DFT results

InGaZnO4 in the amorphous phase, Zn atom (bonded to 5 O; 3.26 Å from the defect) at an O vacancy holding one H (charge +1; as H on metal; the missing O was bonded to 1 In, 1 Ga and 2 Zn; nearest metals Ga at 2.0 Å, Zn at 2.2 Å, Zn at 2.4 Å, In at 3.0 Å and Ga at 3.1 Å) | DFT-r2SCAN (remark: such values missed their lab check; a learned potential made the glass) | ⁶⁷Zn quadrupole coupling constant (C_Q) 16.1 MHz | EFG tensor asymmetry 0.53